amorphous In-Ga-Zn-O (In:Ga:Zn = 2:3:1), O atom (bonded to 1 In and 2 Ga at 1.85 to 2.15 Å), melt-quench model no. 5, without defects
functional: r2SCAN with semicore states
remark: such values missed their lab check; a learned potential made the glass
NQCC C_Q for ¹⁷O: 5.63 MHz

amorphous In-Ga-Zn-O (In:Ga:Zn = 3:2:1), O atom (bonded to 2 Ga and 1 Zn; 3.01 Å from the defect) at an O vacancy holding one H (charge +1; as H on metal; the missing O was bonded to 1 In, 1 Ga and 2 Zn; nearest metals In at 2.0 Å, Zn at 2.1 Å, Zn at 2.3 Å, Ga at 2.5 Å and In at 3.6 Å)
functional: HSE06 on r2SCAN geometries
remark: such values missed their lab check; a learned potential made the glass; includes a lasting rearrangement of the glass
NQCC C_Q for ¹⁷O: 6.21 MHz